Computed values

Task: estimate the PBE0-D3(BJ) on r2SCAN+rVV10 geometries result for the reaction Zr-O + NH3 → Zr-NH2 + H-O of one molecule with one Zr-O bond in amorphous ZrSiO4 (at one 2.19 Å bond picked as typical, with the attacked Zr bonded to 7 O, and the leaving O to 1 Si and 2 Zr at angles of 102° and 105° to the bond) (remark: a learned potential made the glass).
Answer: calculated supercell bandgap at the Γ point prior to insertion of the molecule 6.17 eV, calculated Eg(Γ) of the cell in the reactant complex 6.02 eV and calculated Γ-point band gap of the product supercell 5.92 eV

Task: estimate the r2SCAN+rVV10 result for the reaction As-Se + HCl → As-Cl + H-Se of one molecule with one As-Se bond in a-As₂Se₃ (representative scissile bond of 2.41 Å, attacked As center 3-fold coordinated by Se, departing Se 2-fold by As with a bond angle of 93°) (remark: a learned potential made the glass).
Answer: calculated supercell bandgap at the Γ point prior to insertion of the molecule 1.42 eV, calculated Eg(Γ) of the cell in the reactant complex 1.39 eV and calculated Γ-point band gap of the product supercell 1.40 eV